{"compound": "Ni8Sn4AsTe7", "space_group": "P63mc", "method": "r²SCAN", "volume [Å³/atom]": 21}
{"compound": "NbO2(NO3)", "space_group": "P-1", "method": "rev-vdW-DF2", "volume [Å³/atom]": 13}